DFT results

Within r2SCAN meta-GGA, substitutional W on the Si sublattice paired with a single Si vacancy in tungsten silicide (WSi$_{2}$) (space group I4/mmm, #139) (remark: not checked against measurements; a lower path may exist; uses lower magnetic states in which it wasn't relaxed) is found to have a migration volume ΔV$_{m}$ along [001] of 4.6 Å³, an attempt frequency ν* along the c axis (Vineyard) of 30 THz and an unstable-mode frequency (magnitude) at the saddle point for diffusion along [001] of 2.6 THz.